Calculated properties

TiMoGeSi3 (space group C2) ((001) in-plane biaxial strain of -1.5%) was studied in GGA-PBEsol, where its longest Ge bond length in the first coordination shell equals 2.741 Å and its out-of-plane strain normal to (001) equals 0.861 %.